crystal  method  remark  reaction threshold energy from thermochemistry at 0 K [eV]
electron-induced dipolar dissociation of gaseous SiFBr2 into F⁻ and SiBr2⁺  PBE0-D3(BJ)//ωB97X-D3(BJ)  not checked against measurements  10.52